Ra$_2$IBr$_7$ (P1, #1) by r2SCAN (remark: doubtful: the cell and its end members may not have kept one structure) → RaI$_4$–RaBr$_4$ mixing energy (P$\bar{1}$ endmembers as reference) -33.08 meV/atom
RaI$_2$Br$_2$ (P1, #1) by r2SCAN (remark: doubtful: the cell and its end members may not have kept one structure) → RaI$_4$–RaBr$_4$ mixing energy (P$\bar{1}$ endmembers as reference) -9.176 meV/atom